{"formula": "Hf1 O4 Sc1 Ti2", "sg": "P2/m, #10", "xc": "SevenNet-l3i5 (machine-learned potential)", "volume [Å³/atom]": 10.8}
{"formula": "CdI2-type VI2", "case": "under uniaxial strain of +3% in the [1-100] direction", "xc": "r²SCAN+D3(BJ)", "net magnetic moment [μB/atom]": 1.00}
{"formula": "B1 Pt2", "sg": "P63/mmc, #194", "case": "+0.75% isotropic strain within the (0001) plane", "xc": "GGA-PBEsol", "density of states within about 0.2 eV of the Fermi level [states/eV per atom]": 0.575, "energy relative to the unstrained cell [meV/atom]": 1.713, "mean in-plane stress, positive in tension [GPa]": 2.635}
{"formula": "Co4Mn3Fe", "sg": "Im-3m", "xc": "PET-OMat-S (machine-learned potential)", "shear modulus (Hill average) [GPa]": 96.24, "Young's modulus (Hill average) [GPa]": 237.2, "highest zone-centre vibration of the computed cell [cm⁻¹]": 299.9, "energy of mixing from CoFe and CoMn in the Pm-3m structure [meV/atom]": 0.426, "Poisson's ratio (Hill average)": 0.232, "longitudinal speed of sound in a polycrystal [km/s]": 5.824}